Relaxed structures from a DFT study of In on Ga's site at the P core of the 30° Shockley partial in GaP (F-43m)

They can include metastable forms and reference structures, such as a clean host or a free molecule. Learned potentials proposed many of the starting structures, and made any amorphous part.

The defect in the dipole's cell (Ga287InP288, charge +2), relaxed in r2SCAN:
576
Lattice="20.6184 -18.908 0.9328 19.5518 18.908 -0.8187 0 0 15.4207" pbc="T T T"
P 12.014 9.047 -0.345
Ga 27.62 9.826 -0.271
P 16.532 5.896 -0.173
Ga 25.433 6.681 -0.191
P 18.737 9.034 -0.158
P 25.408 9.033 -0.198
Ga 14.26 9.82 -0.227
Ga 20.963 9.816 -0.151
P 14.283 12.189 -0.207
P 21.07 2.742 -0.056
Ga 16.596 3.539 -0.107
Ga 23.28 3.535 -0.081
P 23.221 5.89 -0.137
Ga 18.762 6.675 -0.141
P 20.965 12.175 -0.122
Ga 16.527 12.967 -0.133
Ga 23.185 12.959 -0.147
P 16.586 15.332 -0.053
P 23.205 15.318 -0.079
Ga 14.65 0.391 0.041
Ga 18.831 16.131 -0.026
P 18.979 -0.399 0.076
Ga 21.192 0.386 0.065
Ga 19.107 -2.756 0.181
Ga 25.838 -2.756 0.245
Ga 12.502 -2.835 0.266
P 28.167 -6.676 0.393
Ga 10.316 -6.062 0.448
P 30.423 -3.465 0.392
Ga 30.406 -5.863 0.484
P 10.345 -3.749 0.45
P 8.069 -6.743 0.572
Ga 5.858 -2.789 0.686
Ga 32.696 -2.781 0.778
P 5.876 -0.41 0.806
Ga 3.734 0.426 0.914
P 32.963 -0.407 1.097
P 39.625 -0.407 1.056
Ga 37.427 0.403 1.109
P 4.052 2.771 1.147
Ga 6.324 3.54 1.214
P 6.381 5.902 1.316
Ga 33.221 3.643 1.394
Ga 30.982 0.642 1.507
P 33.212 5.976 1.459
Ga 8.633 6.662 1.499
P 9.125 -0.65 1.6
P 10.965 2.844 1.596
P 30.994 2.922 1.592
Ga 28.759 6.726 1.621
P 28.748 9.069 1.638
Ga 10.892 9.846 1.561
Ga 13.225 3.564 1.726
P 13.173 5.918 1.659
P 26.558 5.912 1.732
Ga 15.409 6.69 1.74
P 15.389 9.049 1.715
Ga 24.292 9.81 1.738
P 17.722 2.745 1.845
Ga 26.593 3.561 1.775
P 19.881 5.888 1.796
Ga 22.101 6.673 1.788
P 22.074 9.028 1.774
Ga 17.624 9.823 1.767
P 17.636 12.185 1.796
P 24.286 12.163 1.763
Ga 19.867 12.969 1.816
P 24.403 2.748 1.853
Ga 19.943 3.531 1.857
P 19.915 15.33 1.892
Ga 22.143 16.13 1.877
P 15.652 -0.402 2.04
P 22.345 -0.403 1.994
P 28.995 -0.386 1.982
Ga 17.863 0.39 2
Ga 24.553 0.393 1.969
P 18.013 -16.139 2.106
Ga 20.242 -15.34 2.079
P 20.242 -3.542 2.115
Ga 15.781 -2.76 2.139
Ga 22.465 -2.761 2.121
In 11.344 0.402 2.061
P 20.299 -12.98 2.158
Ga 15.884 -12.167 2.208
Ga 22.533 -12.195 2.171
P 15.875 -9.819 2.24
P 22.554 -9.832 2.202
Ga 24.79 -9.054 2.248
Ga 18.098 -9.038 2.2
P 18.073 -6.682 2.189
P 24.785 -6.686 2.226
Ga 20.297 -5.9 2.176
P 13.575 -3.563 2.228
P 26.993 -3.531 2.214
Ga 13.616 -5.921 2.263
Ga 27.022 -5.904 2.296
Ga 9.175 -2.918 2.303
Ga 29.237 -2.753 2.27
P 29.275 -9.865 2.394
Ga 11.42 -9.07 2.368
P 11.406 -6.724 2.397
P 31.529 -6.677 2.448
Ga 6.948 -5.972 2.511
Ga 33.78 -5.929 2.644
P 6.96 -3.626 2.561
Ga 7.174 0.384 2.619
P 33.826 -3.553 2.718
Ga 36.091 -2.781 2.81
P 2.722 -0.409 2.854
Ga 0.528 0.404 2.907
P 36.264 -0.408 3.008
Ga 34.094 0.455 3.066
P 7.492 2.704 3.127
P 34.25 2.803 3.307
Ga 32.107 6.726 3.415
Ga 9.762 3.475 3.482
Ga 29.848 3.65 3.548
P 9.763 5.858 3.47
P 29.878 5.978 3.54
P 12.013 9.042 3.516
Ga 12.011 6.662 3.565
Ga 14.256 9.824 3.631
Ga 27.629 9.836 3.577
P 14.346 2.737 3.702
P 27.697 2.783 3.719
P 16.527 5.889 3.683
P 23.225 5.893 3.715
Ga 18.758 6.672 3.716
Ga 25.436 6.69 3.664
P 18.738 9.033 3.697
P 25.414 9.042 3.655
Ga 20.966 9.818 3.705
P 14.275 12.196 3.652
P 20.977 12.18 3.732
Ga 16.519 12.968 3.723
Ga 23.201 12.968 3.707
P 21.074 2.744 3.794
Ga 16.585 3.527 3.752
Ga 23.28 3.538 3.772
P 16.568 15.334 3.803
P 23.251 15.332 3.774
Ga 18.811 16.129 3.829
P 19.011 -0.403 3.919
P 25.662 -0.406 3.929
Ga 21.214 0.388 3.903
Ga 27.837 0.444 3.882
P 21.331 -16.139 4.001
Ga 23.572 -15.341 4.016
Ga 19.119 -2.76 4.033
Ga 14.518 0.388 3.967
Ga 16.931 -15.329 4.051
P 16.967 -12.972 4.125
P 23.639 -12.982 4.102
Ga 19.195 -12.187 4.094
P 19.204 -9.828 4.125
Ga 21.434 -9.046 4.126
P 21.417 -6.685 4.112
Ga 16.957 -5.907 4.118
Ga 23.649 -5.909 4.139
P 16.906 -3.55 4.062
P 23.6 -3.546 4.071
Ga 25.83 -2.766 4.109
Ga 25.883 -12.205 4.168
P 25.913 -9.838 4.189
Ga 14.764 -9.051 4.18
P 14.741 -6.7 4.175
Ga 12.458 -2.814 4.17
P 12.315 -0.474 4.193
P 12.547 -9.845 4.262
Ga 28.155 -9.058 4.297
P 28.164 -6.678 4.253
Ga 10.26 -5.902 4.314
Ga 30.406 -5.876 4.348
P 10.223 -3.513 4.325
P 30.423 -3.479 4.269
P 8.061 -6.722 4.425
Ga 5.931 -2.796 4.535
Ga 32.694 -2.773 4.645
P 6.175 -0.428 4.631
Ga 3.932 0.395 4.745
P 39.553 -0.408 4.911
P 32.937 -0.397 4.969
Ga 37.357 0.408 4.97
P 4.086 2.757 4.994
Ga 6.345 3.528 5.053
P 6.391 5.896 5.162
Ga 33.211 3.64 5.276
P 33.208 5.973 5.331
Ga 8.636 6.669 5.357
Ga 10.892 9.848 5.419
Ga 30.96 0.643 5.457
P 10.943 2.663 5.499
P 30.982 2.925 5.474
P 13.149 5.871 5.519
Ga 28.752 6.732 5.486
P 28.745 9.073 5.488
Ga 13.192 3.501 5.599
P 19.885 5.889 5.65
P 26.551 5.916 5.588
Ga 15.39 6.665 5.594
Ga 22.105 6.673 5.643
P 15.38 9.031 5.567
P 22.076 9.029 5.629
Ga 17.617 9.814 5.62
Ga 24.295 9.811 5.594
P 17.635 12.178 5.645
P 24.288 12.164 5.624
P 17.731 2.745 5.697
P 24.39 2.747 5.708
Ga 19.949 3.532 5.71
Ga 26.577 3.567 5.651
Ga 19.867 12.967 5.665
P 19.918 15.33 5.734
Ga 22.147 16.134 5.716
Ga 17.9 0.391 5.831
Ga 24.511 0.392 5.831
Ga 20.23 -15.339 5.937
P 15.705 -0.41 5.858
P 22.314 -0.407 5.851
P 28.968 -0.395 5.853
P 17.996 -16.138 5.966
P 20.292 -12.98 6.014
Ga 22.525 -12.191 6.028
P 18.07 -6.685 6.049
Ga 20.293 -5.904 6.034
P 20.236 -3.546 5.975
Ga 15.791 -2.769 5.982
Ga 22.457 -2.764 5.979
Ga 15.88 -12.17 6.071
P 15.872 -9.821 6.102
P 22.55 -9.831 6.058
Ga 24.787 -9.054 6.106
Ga 18.095 -9.041 6.059
P 24.781 -6.689 6.083
Ga 13.626 -5.942 6.113
P 13.593 -3.593 6.07
P 26.984 -3.536 6.076
Ga 29.227 -2.761 6.144
Ga 11.185 0.365 6.106
Ga 11.419 -9.077 6.19
P 11.409 -6.732 6.189
Ga 27.018 -5.908 6.157
P 29.275 -9.861 6.252
P 31.528 -6.677 6.311
Ga 6.951 -5.972 6.377
Ga 9.162 -2.89 6.376
Ga 33.776 -5.914 6.506
P 6.952 -3.626 6.454
P 33.814 -3.538 6.59
P 2.748 -0.402 6.639
Ga 36.081 -2.774 6.671
Ga 0.545 0.405 6.706
Ga 7.085 0.407 6.678
P 36.229 -0.403 6.881
Ga 34.037 0.442 7.007
P 7.461 2.736 7.005
P 9.157 -0.599 7.073
P 34.236 2.796 7.183
Ga 9.756 3.46 7.341
P 9.764 5.845 7.316
Ga 32.091 6.744 7.282
Ga 29.847 3.647 7.445
P 29.867 5.982 7.397
Ga 12.008 6.659 7.418
P 12.014 9.039 7.37
Ga 27.62 9.827 7.432
P 16.533 5.894 7.537
Ga 25.432 6.683 7.527
P 25.409 9.035 7.512
Ga 14.257 9.819 7.482
P 14.281 12.191 7.5
P 14.375 2.738 7.558
P 27.688 2.78 7.571
Ga 16.599 3.537 7.604
Ga 23.278 3.534 7.635
P 23.221 5.89 7.572
Ga 18.762 6.674 7.57
P 18.737 9.033 7.551
Ga 20.964 9.815 7.559
P 20.966 12.175 7.587
Ga 16.525 12.967 7.573
Ga 23.187 12.959 7.562
P 16.584 15.332 7.648
P 23.209 15.318 7.63
Ga 27.796 0.434 7.736
P 21.069 2.742 7.653
Ga 18.829 16.132 7.677
P 21.337 -16.14 7.845
P 18.986 -0.402 7.789
P 25.623 -0.405 7.768
Ga 14.638 0.395 7.779
Ga 21.195 0.386 7.77
Ga 16.914 -15.335 7.914
Ga 23.58 -15.345 7.858
P 23.641 -12.985 7.948
P 23.592 -3.551 7.925
P 16.895 -3.547 7.923
Ga 19.11 -2.759 7.891
P 12.485 -0.447 7.893
P 16.964 -12.978 7.984
Ga 19.19 -12.191 7.952
Ga 25.887 -12.215 8.017
P 19.203 -9.832 7.981
P 25.913 -9.845 8.043
Ga 14.755 -9.049 8.042
Ga 21.431 -9.05 7.983
P 14.733 -6.698 8.041
P 21.416 -6.69 7.967
Ga 16.95 -5.905 7.977
Ga 23.644 -5.912 7.995
Ga 12.499 -2.814 8
Ga 25.815 -2.761 7.967
P 12.528 -9.816 8.121
P 28.163 -6.678 8.111
P 30.425 -3.471 8.132
Ga 28.154 -9.058 8.155
Ga 10.318 -6.06 8.16
Ga 30.403 -5.864 8.206
P 10.348 -3.746 8.168
P 8.071 -6.741 8.278
Ga 5.863 -2.792 8.394
Ga 32.693 -2.711 8.522
P 5.903 -0.414 8.524
Ga 3.754 0.423 8.625
P 39.618 -0.406 8.746
Ga 37.417 0.402 8.798
P 32.843 -0.352 8.893
P 4.057 2.77 8.857
Ga 6.329 3.538 8.924
P 6.383 5.901 9.027
Ga 33.162 3.622 9.145
P 33.203 5.962 9.182
Ga 8.637 6.654 9.21
P 9.211 -0.605 9.335
P 10.984 2.693 9.333
P 30.952 2.895 9.331
Ga 28.747 6.75 9.338
P 28.742 9.087 9.346
Ga 10.892 9.846 9.273
Ga 13.213 3.524 9.444
P 13.161 5.887 9.37
P 26.554 5.911 9.446
Ga 15.399 6.673 9.448
P 15.384 9.037 9.422
Ga 24.296 9.816 9.449
Ga 26.595 3.556 9.518
P 19.883 5.888 9.507
Ga 22.104 6.674 9.501
P 22.077 9.031 9.484
Ga 17.619 9.818 9.475
P 17.634 12.181 9.502
P 24.292 12.171 9.473
Ga 19.866 12.967 9.523
P 28.88 -0.396 9.646
P 17.726 2.745 9.557
P 24.399 2.748 9.568
Ga 19.947 3.531 9.57
P 19.914 15.329 9.597
Ga 22.142 16.129 9.584
P 22.323 -0.408 9.707
Ga 11.303 0.371 9.724
Ga 17.875 0.391 9.714
Ga 24.518 0.392 9.689
P 18.008 -16.142 9.815
Ga 20.236 -15.342 9.787
P 20.238 -3.548 9.827
Ga 22.457 -2.765 9.834
P 15.665 -0.402 9.755
P 20.296 -12.983 9.868
Ga 15.871 -12.178 9.926
Ga 22.529 -12.199 9.881
P 22.549 -9.837 9.912
Ga 18.094 -9.044 9.912
P 18.073 -6.688 9.9
P 24.775 -6.694 9.937
Ga 20.294 -5.905 9.887
P 13.581 -3.566 9.941
P 26.967 -3.542 9.927
Ga 15.786 -2.76 9.851
Ga 30.93 0.635 9.945
P 15.874 -9.829 9.953
Ga 24.784 -9.058 9.958
Ga 13.618 -5.923 9.976
Ga 27.008 -5.906 10.01
Ga 9.189 -2.894 10.019
Ga 29.194 -2.725 9.975
P 29.277 -9.871 10.105
Ga 11.42 -9.067 10.081
P 11.408 -6.722 10.108
P 31.532 -6.678 10.161
Ga 6.956 -5.962 10.219
P 6.972 -3.611 10.27
Ga 7.205 0.388 10.337
Ga 33.783 -5.921 10.351
P 33.839 -3.553 10.425
Ga 36.104 -2.78 10.517
P 2.723 -0.41 10.554
Ga 0.529 0.404 10.602
P 36.328 -0.418 10.71
Ga 34.145 0.376 10.786
P 7.495 2.707 10.84
P 34.251 2.76 11.016
Ga 32.098 6.735 11.129
Ga 9.776 3.441 11.184
P 9.771 5.833 11.168
P 12.014 9.036 11.224
Ga 29.879 3.709 11.269
P 29.86 6.027 11.254
Ga 12.01 6.655 11.272
Ga 14.257 9.817 11.337
Ga 27.627 9.843 11.291
P 14.351 2.738 11.415
P 27.728 2.763 11.427
P 16.527 5.888 11.393
P 23.227 5.894 11.428
Ga 18.758 6.672 11.426
Ga 25.438 6.691 11.378
P 18.738 9.033 11.407
P 25.414 9.045 11.368
Ga 20.965 9.819 11.415
P 14.279 12.187 11.355
P 20.976 12.181 11.442
Ga 16.521 12.963 11.432
Ga 23.201 12.97 11.417
P 21.076 2.744 11.509
Ga 16.588 3.527 11.464
Ga 23.284 3.537 11.489
P 16.577 15.327 11.51
P 23.25 15.334 11.484
Ga 18.816 16.127 11.537
P 19.021 -0.403 11.633
P 25.613 -0.406 11.644
Ga 14.48 0.389 11.649
Ga 21.221 0.389 11.625
Ga 27.799 0.385 11.586
P 21.332 -16.139 11.706
Ga 23.572 -15.341 11.722
Ga 19.122 -2.76 11.746
Ga 16.91 -15.339 11.76
P 16.967 -12.98 11.835
P 23.64 -12.981 11.81
Ga 19.191 -12.191 11.804
P 19.203 -9.832 11.836
Ga 21.431 -9.049 11.837
P 21.414 -6.69 11.824
Ga 16.961 -5.907 11.829
P 16.911 -3.551 11.772
P 23.589 -3.552 11.783
Ga 25.812 -2.759 11.82
P 12.233 -0.421 11.751
Ga 25.882 -12.203 11.876
P 25.914 -9.835 11.898
Ga 14.766 -9.052 11.89
P 14.748 -6.704 11.882
Ga 23.643 -5.912 11.85
Ga 12.443 -2.775 11.852
P 12.55 -9.838 11.974
Ga 28.156 -9.049 12.002
P 28.169 -6.669 11.957
Ga 10.262 -5.901 12.024
Ga 30.409 -5.846 12.048
P 10.223 -3.513 12.035
P 30.44 -3.45 11.96
P 8.06 -6.715 12.137
Ga 5.93 -2.793 12.244
P 6.169 -0.424 12.335
Ga 32.732 -2.745 12.354
Ga 31.016 0.63 12.444
Ga 3.924 0.396 12.45
P 39.583 -0.412 12.617
P 33.066 -0.414 12.73
Ga 37.399 0.404 12.67
P 4.083 2.758 12.703
Ga 6.341 3.53 12.763
P 6.391 5.898 12.869
Ga 33.195 3.629 12.963
P 33.215 5.968 13.032
Ga 8.636 6.672 13.048
P 31.001 2.877 13.135
Ga 10.892 9.853 13.122
P 10.937 2.671 13.21
P 13.149 5.872 13.229
Ga 28.748 6.75 13.198
P 28.743 9.086 13.206
Ga 13.19 3.502 13.308
Ga 26.6 3.555 13.335
P 26.555 5.912 13.299
Ga 15.391 6.665 13.305
P 15.38 9.031 13.277
P 22.075 9.029 13.339
Ga 17.617 9.814 13.331
Ga 24.294 9.811 13.304
P 24.285 12.164 13.334
P 17.731 2.747 13.408
P 24.403 2.749 13.424
Ga 19.949 3.533 13.422
P 19.885 5.89 13.361
Ga 22.104 6.673 13.353
P 17.634 12.178 13.358
Ga 19.866 12.967 13.376
P 19.917 15.329 13.448
Ga 22.145 16.134 13.427
P 15.699 -0.407 13.536
P 29.086 -0.34 13.484
Ga 17.895 0.392 13.528
Ga 20.232 -15.337 13.643
P 22.322 -0.404 13.58
Ga 24.522 0.393 13.559
P 18.005 -16.139 13.668
P 20.296 -12.979 13.723
Ga 22.528 -12.189 13.737
Ga 20.295 -5.902 13.746
P 13.588 -3.586 13.747
P 20.238 -3.544 13.689
Ga 15.787 -2.765 13.686
Ga 22.459 -2.762 13.693
Ga 11.166 0.358 13.743
Ga 15.88 -12.169 13.776
P 15.876 -9.819 13.812
P 22.553 -9.828 13.767
Ga 18.097 -9.039 13.77
Ga 24.789 -9.05 13.814
P 18.072 -6.683 13.761
P 24.787 -6.684 13.791
Ga 13.626 -5.936 13.807
P 26.997 -3.523 13.773
Ga 29.229 -2.689 13.805
Ga 11.42 -9.071 13.899
P 11.411 -6.729 13.898
Ga 27.024 -5.894 13.859
P 29.277 -9.858 13.951
P 31.531 -6.671 14.01
Ga 6.947 -5.973 14.09
Ga 9.152 -2.894 14.08
Ga 33.785 -5.93 14.21
P 6.944 -3.628 14.165
P 33.84 -3.563 14.286
P 2.741 -0.402 14.349
Ga 36.101 -2.778 14.381
Ga 0.542 0.406 14.422
Ga 7.069 0.408 14.384
P 36.314 -0.413 14.598
Ga 34.145 0.435 14.64
P 7.453 2.739 14.713
P 9.137 -0.607 14.763
P 34.261 2.791 14.865
Ga 9.737 3.502 15.025
P 9.757 5.875 15.013
Ga 32.099 6.749 14.972
Ga 29.881 3.636 15.059
P 29.881 5.975 15.098
Ga 12.009 6.669 15.124
P 14.371 2.738 15.267
P 27.72 2.785 15.273
Ga 27.895 0.438 15.37
P 12.52 -0.487 15.47
P 25.699 -0.396 15.484
P 21.336 -16.138 15.556
Ga 16.93 -15.33 15.616
Ga 23.578 -15.343 15.568
P 16.891 -3.542 15.63
P 23.608 -3.542 15.636
P 16.972 -12.974 15.689
P 23.643 -12.983 15.658
Ga 19.197 -12.186 15.66
Ga 25.888 -12.212 15.725
P 19.209 -9.828 15.691
Ga 14.756 -9.041 15.746
Ga 21.437 -9.044 15.693
P 14.729 -6.688 15.744
P 21.423 -6.684 15.678
Ga 16.948 -5.9 15.685
Ga 23.653 -5.904 15.703
P 12.531 -9.812 15.828
P 25.916 -9.841 15.752
Ga 28.157 -9.058 15.859
